First-principles data

Bi2SeS2 (space group Immm), electrons
functional: r2SCAN with spin–orbit coupling
remark: The undoped crystal's own electrons and holes change the coefficient by 10 μV/K or more up to 10¹⁹ per cm³ at 600 K and up to 10¹⁹ at 900 K, and the second set's often at heavier doping and lower temperature too. Those values hang on the gap, and on giving electrons and holes the same relaxation time. r2SCAN usually makes a gap too narrow. HSE06 gives these bands a gap of 0.41 eV
S at carrier concentration 1e+18 cm⁻³ and T = 300 K: -399 μV K⁻¹
S at carrier concentration 1e+19 cm⁻³ and T = 300 K: -218 μV K⁻¹
S at carrier concentration 1e+20 cm⁻³ and T = 300 K: -93 μV K⁻¹
S at carrier concentration 1e+21 cm⁻³ and T = 300 K: -29 μV K⁻¹

chalcopyrite zinc tin antimonide
functional: r2SCAN+rVV10
phonon free energy at 50 K: 23 meV per atom
phonon free energy at 100 K: 16 meV per atom
phonon free energy at 200 K: -10 meV per atom
phonon free energy at 298 K: -47 meV per atom
phonon free energy at 600 K: -206 meV per atom
phonon free energy at 1000 K: -476 meV per atom